DFT results

Crystal	System	Method	Remark	ΔE_rxn (electronic) [eV]	Reaction free energy at 200 °C with each gas at 1 bar [eV]	Reaction free energy at 300 °C with each gas at 1 bar [eV]	Reaction free energy at 400 °C with each gas at 1 bar [eV]
the reaction MoO2I2(g) + 3 H2(g) → Mo(s) + 2 H2O(g) + 2 HI(g)	-	RPBE//rev-vdW-DF2	this method missed its lab check, putting depositions too far uphill	0.82	0.98	0.95	0.93
the reaction Rh(EtCp)(chd)(g) + 13 O2(g) → Rh(s) + 13 CO2(g) + 17/2 H2(g)	chd: 1,3-cyclohexadiene	RPBE//rev-vdW-DF2	this method missed its lab check, putting depositions too far uphill	-50.59	-55.84	-56.68	-57.56
reaction Ru(CH2CHCHCH2)(PhEt)(g) + 16 O2(g) → Ru(s) + 12 CO2(g) + 8 H2O(g)	PhEt: ethylbenzene	r2SCAN+rVV10//rev-vdW-DF2	this method missed its lab check, putting depositions too far uphill	-66.20	-67.54	-67.90	-68.28